DFT results

- Sc4AuAg2Cd [R-3m, #166], +2% uniaxial strain parallel to [0001]: r²SCAN average strain perpendicular to the loading direction -0.481 %
- W2TiMoTe8 [P3m1, #156], -0.8% uniaxial strain parallel to [1-100]: r2SCAN+rVV10 average strain perpendicular to the loading direction 0.194 %
- Sr6IrO [P-31m, #162], +1.6% uniaxial strain parallel to [0001]: r²SCAN average strain perpendicular to the loading direction -0.259 %
- AlB2-type hafnium diboride [P6/mmm, #191], +2% uniaxial strain parallel to [0001]: r²SCAN average strain perpendicular to the loading direction -0.331 %
- MgZn5Se2Te4 [P3m1], +2.25% uniaxial strain along [1-100]: HSE average strain perpendicular to the loading direction -0.625 %
- CuCd2GaS4 [I-42m, #121], -0.5% uniaxial strain parallel to [001]: HSE average strain perpendicular to the loading direction 0.200 %
- zircon lutetium orthovanadate, +0.5% uniaxial strain parallel to [110]: r²SCAN average strain perpendicular to the loading direction -0.203 %
- tetragonal SrCuO2, -0.75% uniaxial strain parallel to [001]: r²SCAN average strain perpendicular to the loading direction 0.093 %